CuSiO3 (Pmma), +1% biaxial strain in the (001) plane, other dimensions held; rVV10 (remark: not the ground state); net spin moment 0.2 μB/atom
La3SnO (Pm-3m, no. 221), -1.6% (001) biaxial strain; DFT-LDA; electronic density of states near the Fermi level (within about 0.2 eV) 0.894 states/eV per atom; strain energy 6.670 meV/atom; mean biaxial stress (tension positive) -2.735 GPa